optB86b-vdW gives As (Pm-3m) a density of states within about 0.2 eV of the Fermi level of 0.439 states/eV per atom, a mean Fermi velocity of 15.72 10⁵ m/s and an energy relative to the Cmce structure of 62.55 meV/atom.

DFT (PBE) gives B4OsRu (Pmm2, #25) ((001) plane strained biaxially by +2%) a density of states within about 0.2 eV of the Fermi level of 0.216 states/eV per atom.

DFT (PBEsol) gives Nb2WMo2 (C2/m) (-1.2% uniaxial strain along [010]) a density of states within about 0.2 eV of the Fermi level of 0.536 states/eV per atom, an energy relative to the unstrained cell of 1.870 meV/atom and a uniaxial stress, positive in tension of -2.853 GPa.

DFT (PBE) predicts that Se2SnTe2Zr (P-6m2, #187) (pressure: 3 GPa) has a density of states within about 0.2 eV of the Fermi level of 0.429 states/eV per atom.